In$_4$AlGaP$_3$As$_3$ [Cm] | PET-OMat-S+D3(BJ) (machine-learned potential) | Hill shear modulus: 31.04 GPa | E$_{Hill}$: 79.99 GPa | highest Γ-point phonon frequency of the simulation cell: 390.0 cm-1 | energy relative to the composition-weighted average of In$_4$Ga$_2$P$_3$As$_3$ and In$_4$Al$_2$P$_3$As$_3$ in their P1 forms: -2.354 meV/atom | Poisson's ratio (Hill): 0.288 | Vickers hardness predicted by an empirical model: 4.687 GPa
rocksalt SrSe, neutral selenium self-interstitial, 32-atom cell, Se-rich | DFT (PBEsol) (remark: doubtful: it includes the strain energy of another functional's geometry) | energy of formation: 1.6 eV
AlCu [P-6m2], (11-20) facet, 13.8 Å film | EAM (force field) | surface energy: 1.4 J/m²
BaSr$_3$Si$_8$ [R32] | PET-MAD-S 1.6 (machine-learned potential) | Hill shear modulus: 28.74 GPa | E$_{Hill}$: 74.08 GPa | highest Γ-point phonon frequency of the simulation cell: 391.2 cm-1 | energy relative to the composition-weighted average of BaSi$_2$ and SrSi$_2$ in their P4332 forms: 1.571 meV/atom | Poisson's ratio (Hill): 0.289 | v$_L$ (polycrystal): 5.160 km s⁻¹
Ta$_2$NbRu$_3$ [P4/mmm], (110) facet, 6.4 Å film | DFT (PBEsol) | surface energy: 2.6 J/m²
InGaZnO$_4$ [R3m], hydrogen on the oxygen site (next to 3 In and 1 Zn), 1 in 16 | r²SCAN+D3(BJ)-ATM | energy of substitution: 5.1 eV
Ni2FePt [P4/mmm] | DFT (PBEsol) | calculated energy gap: 0.0 eV
RuCu$_3$Al$_8$ [C222], lithium on the copper site (site 2 of 3), 1 in 9 | DFT-LDA | average DOS within approximately ±0.4 eV of the Fermi level: 0.394 states/eV per atom
MgFeF$_4$ [Cmmm] | PET-OMat-S (machine-learned potential) (remark: without LO-TO splitting) | ω$_{max}$(Γ): 482 cm-1
CdPO$_3$, isolated sheet | DFT (PBE) | ionization energy: 7.6 eV
Al$_7$InP$_3$As$_2$Sb$_3$ [Pm] | DFT (PBEsol) | heat of formation: -0.3 eV per atom
MgGeN$_2$ [P3m1], bismuth on the germanium site, under -0.5% of biaxial strain in the (0001) plane (on the ordered crystal's own axes), 1 in 9 | DFT-LDA (remark: doubtful: the moment doesn't fit the electron count, so bands are partly filled on this k-mesh) | total spin magnetic moment of the cell: 0.778 Bohr magnetons | largest atomic spin magnetic moment: 0.166 Bohr magnetons
rhombohedral Bi [R-3m], (10-11) surface, 15.1 Å film | optB86b-vdW | work function Φ: 4.4 eV [experiment: Bi (rhombohedral, R-3m): work function = 4.34 eV]
BiSb5Te9 [P1], neutral Te vacancy (site 4 of 9), 30-atom cell, from the pure elements | r²SCAN+D3(BJ) | energy of formation: 1.6 eV
SnTe [R-3m], sheet, 1 layer | HSEsol | ionization energy: 4.7 eV
CaPbF4 [R-3m], Al substituting for Pb, under -1% of biaxial strain in the (0001) plane ({111} on the underlying cubic axes), 1 in 4 | DFT (PBEsol) | mean dopant-site bond length (CN = 8): 2.198 Å | volume change per atom: -0.120 %